DFT results

Within DFT-HSE06, a Pd-on-Ni substitution (Pd_Ni) in orthorhombic MgNiSn2 in Cmmm, No. 65 (1 out of 9) is found to have a substitutional energy of -0.94 eV.
A Pt-on-Ni substitution (Pt_Ni) in δ-Al3Ni2 (1 out of 12) was studied in DFT-HSE06 (remark: doubtful: it includes the strain energy of another functional's geometry), where its substitutional energy equals -1.05 eV.
A Cu-on-W substitution (Cu_W) in cubic tungsten(VI) oxide in Pm-3m, No. 221 (1 out of 8) was studied in r2SCAN+rVV10, where its substitutional energy equals 12.35 eV.
Within PET-OMAD-S (machine-learned potential), a Sn-on-Al substitution (Sn_Al) in tetragonal PtNi3Al4 in I4/mmm, No. 139 (1 out of 16) is found to have a substitutional energy of 1.56 eV.
Au on a lattice site (Au_Ge) (site 1 of 2) in ST12 germanium (1 out of 48) was studied in vdW-DF2 (remark: doubtful: it includes the strain energy of another functional's geometry), where its substitutional energy equals 0.77 eV.
Within DFT-PBEsol, As substituting for O in Fe3O4 in I41/amd (1 in 16) (remark: doubtful) is found to have a substitutional energy of 4.21 eV.
In substituting for Pd (site 3 of 3) in YPd6Cu6 in C2/m (1 in 12) was studied in DFT-PBEsol, where its substitutional energy equals -0.22 eV.
An In-on-Ni substitution (In_Ni) in tetragonal FePt2Ni in P4/mmm, No. 123 (1 out of 8) was studied in PET-OMat-S (machine-learned potential), where its substitutional energy equals 0.02 eV.
A Sb-on-Sn substitution (Sb_Sn) in trigonal TlSnGaF6 in P3, No. 143 (1 out of 6) was studied in DFT-HSE06 (remark: doubtful: it includes the strain energy of another functional's geometry), where its substitutional energy equals 3.39 eV.
A Cr-on-W substitution (Cr_W) (site 1 of 2) in triclinic NbW2MoS8 in P1, No. 1 (1 out of 6) was studied in r2SCAN+rVV10, where its substitutional energy equals 0.90 eV.
Pb substituting for Pt in Pt2Si3 in P63/mmc (1 in 12) was studied in PET-MAD-S 1.6 (machine-learned potential), where its substitutional energy equals 4.07 eV.
Within DFT (LDA), Hf substituting for Sr in Sr2CoPdN in P4/mmm (1 in 12) (remark: doubtful: it includes the strain energy of another functional's geometry) is found to have a substitutional energy of -0.88 eV.